When a surface O atom (bonded to 3 Al, and to Si of the adsorbate; 0.1 Å above the adsorbate-free surface's top heavy atom) beside intact adsorbed SiF2 on bare α-Al2O3 (0001) substrate (θ = 0.73 nm⁻²) is calculated with r2SCAN+rVV10 (remark: partly dissociated, with a bond stretched by over 18%; at best metastable, as a reacted form is lower), the length of the shortest oxygen–aluminum bond is 1.81 Å, the maximum O–Al bond length is 2.22 Å and the d(O–Si_ads) is 1.77 Å.